We ran r2SCAN+rVV10 shifted to the HSE06 gap on InSrP (space group P3m1) and found that its refractive index at 589 nm (across c) is 4.26 and its refractive index at 589 nm (along c) is 4.21.

When Ta5GaAlSn (space group Fmmm) is calculated with r²SCAN, the unscreened plasma energy of free electrons is 2.86 eV, the least unscreened plasma energy over polarisations is 2.43 eV, the lowest plasmon is 19.91 eV, the sunlight absorbed by an opaque piece is 45 %, the daylight through a 10 nm film is 21 % and the width of hyperbolic range is 0.00 eV.